Simulation summary

Crystal  System  Method  Wiberg bond index (WBI) for the Si-F bond to the departing group  IAO charge on the central Si atom [e]  IAO atomic charge on the departing F atom [e]
second transition state in the aqueous cleavage of the Si-F bond of Si(OH)3-F by water  4 further explicit waters, in pure water, associative path; at this point: H transfer  ωB97M-V/SMD//B3LYP-D4  0.49  1.92  -0.66